compound, space group, system, theory, remark, theoretical smallest direct gap [eV]
triclinic C28H26Sn2, No. 2, -, M08-SO, -, 3.741
rhombohedral InLi2NaF6, No. 146, -, GW (G0W0@r2SCAN), -, 9.502
monoclinic C2H6Ca, No. 14, -, rVV10, -, 3.135
Li3AgH4Se4, P2, on the lattice of NaLi3H4Se4, HSE06, -, 3.307
trigonal MoWSn2S8, No. 156, "uniaxial ε_[1-100] = -1.5%, ε⊥ = 0", r2SCAN0, "doubtful: the step to a band edge, which was taken from another method's bands, may not hold here", 2.304
RbUO3Cl, P21/m, -, PBEsol, -, 1.830
rhombohedral GaIn2BN4, No. 160, -, PBEsol, -, 0.317
Rb4SiO4, P-1, -, HSE06@PBE, -, 4.353